First-principles data

| crystal | symmetry | method | result |
|---|---|---|---|
| Sr₂ScSbO₆ | R3̄, #148 | r2SCAN+D3(BJ)-ATM | cell volume per atom 13 Å3/atom |
| Ti3AuAl2 | P4/mmm | EAM (force field) | polycrystalline shear modulus in the Voigt-Reuss-Hill approximation 20.64 GPa; E_Hill 56.06 GPa; second-order elastic constant C11 125.4 GPa; second-order elastic constant C12 35.31 GPa; second-order elastic constant C13 52.65 GPa; second-order elastic constant C33 73.54 GPa |